DFT results

- La2Cu4Ga3Sn in P-4m2: DFT (r2SCAN) N(E) within ~0.4 eV of E$_F$ 0.503 states/eV per atom
- Ni$_7$Ca$_3$Si$_2$ in C2/m, no. 12, substitutional lanthanum on the calcium site (16-fold site), sublattice concentration 1/9: BEEF-vdW N(E) within ~0.4 eV of E$_F$ 0.550 states/eV per atom
- PtMg$_{11}$Sr in C2/m, no. 12, substitutional lanthanum on the strontium site, sublattice concentration 1/4: OFR2 N(E) within ~0.4 eV of E$_F$ 0.495 states/eV per atom
- B2 CuPd, substitutional hafnium on the copper site, doped with 25% hafnium: PBEsol+SOC (remark: doubtful: the average over energy may be far from the value at the Fermi level itself, and can even change the other way) N(E) within ~0.4 eV of E$_F$ 0.390 states/eV per atom
- Pd$_6$Ba$_2$BAs in C2/m, no. 12, neutral palladium monovacancy, 30-atom supercell: TASK N(E) within ~0.4 eV of E$_F$ 0.418 states/eV per atom
- Ta$_3$VTi$_2$Ge$_3$ in Amm2, no. 38: DFT (LDA) N(E) within ~0.4 eV of E$_F$ 0.819 states/eV per atom
- In$_8$RhLa$_2$ in Cmmm, no. 65: DFT (r2SCAN) N(E) within ~0.4 eV of E$_F$ 0.390 states/eV per atom
- Ti2C in I41/amd, Pb substituting for Ti, 1 in 16: DFT (r2SCAN) N(E) within ~0.4 eV of E$_F$ 0.542 states/eV per atom
- TaNbSi3C5 in P3m1, Hf substituting for Ta, 1 in 4: r2SCAN+SOC N(E) within ~0.4 eV of E$_F$ 0.288 states/eV per atom
- MgIrCuAl in F-43m, Ni substituting for Ir, 1 in 8: r2SCAN-L (remark: doubtful) N(E) within ~0.4 eV of E$_F$ 0.377 states/eV per atom
- RhMoZrHf in F$\bar{4}$3m, no. 216, substitutional nickel on the rhodium site, sublattice concentration 1/8: DFT (PBEsol) N(E) within ~0.4 eV of E$_F$ 0.792 states/eV per atom
- TaTiSr$_2$O$_6$ in Fm$\bar{3}$m, no. 225, neutral strontium on the titanium site, 40-atom supercell: hybrid DFT (HSE06) N(E) within ~0.4 eV of E$_F$ 0.088 states/eV per atom
- L12 Fe3Ga in Pm-3m, Ru substituting for Ga, 1 in 8: DFT (PBEsol) (remark: doubtful) N(E) within ~0.4 eV of E$_F$ 0.872 states/eV per atom, spin polarization near the Fermi level -5.32 %, net spin magnetic moment per cell 49.73 μB, max. atomic spin moment m$_s$ 2.263 μB
- Al$_4$PtCo$_3$ in P4/mmm, no. 123: DFT (r2SCAN) N(E) within ~0.4 eV of E$_F$ 0.453 states/eV per atom
- Hf4NbC2N3 in Cm: BEEF-vdW N(E) within ~0.4 eV of E$_F$ 0.285 states/eV per atom
- ordered Sn$_{0.5}$Ge$_{0.4375}$Si$_{0.0625}$ in P1, no. 1, substitutional aluminum on the tin site (site 3 of 8), sublattice concentration 1/16: DFT (PBEsol) N(E) within ~0.4 eV of E$_F$ 0.146 states/eV per atom
- 4Hb-tantalum(IV) sulfide in P6$_3$/mmc, no. 194, substitutional nitrogen on the sulfur site (site 1 of 2), sublattice concentration 1/24: rVV10 N(E) within ~0.4 eV of E$_F$ 0.550 states/eV per atom
- VRh3 in Pm-3m, Hf substituting for V, 1 in 8: DFT (LDA) N(E) within ~0.4 eV of E$_F$ 0.714 states/eV per atom
- TaSi2 in P3112, As substituting for Si, 1 in 18: DFT (PBEsol) N(E) within ~0.4 eV of E$_F$ 0.309 states/eV per atom
- Pt$_3$Ge$_2$ in Cmcm, no. 63, substitutional arsenic on the germanium site (7-fold site), sublattice concentration 1/12: DFT (r2SCAN) N(E) within ~0.4 eV of E$_F$ 0.373 states/eV per atom
- SnTiK$_2$O$_6$ in P4mm, no. 99, substitutional manganese on the titanium site, sublattice concentration 1/4: r2SCAN+rVV10 (remark: doubtful) N(E) within ~0.4 eV of E$_F$ 0.441 states/eV per atom, spin polarization near the Fermi level -34.09 %, net spin magnetic moment per cell 4.594 μB
- Pt$_9$TiHf$_2$ in P4/mmm, no. 123, neutral titanium on the hafnium site, 24-atom supercell: hybrid DFT (HSE06) N(E) within ~0.4 eV of E$_F$ 0.246 states/eV per atom
- TiHf$_2$Te$_6$ in P$\bar{3}$m1, no. 164, substitutional selenium on the tellurium site (site 1 of 3), sublattice concentration 1/24: r2SCAN+D3(BJ) N(E) within ~0.4 eV of E$_F$ 0.300 states/eV per atom
- GaCr$_4$W in F$\bar{4}$3m, no. 216: revTPSS N(E) within ~0.4 eV of E$_F$ 0.685 states/eV per atom